First-principles data

According to DFT (PBEsol), Ti4InPbN2 [P-6m2] has an average volume per atom of 14.5 Å3/atom.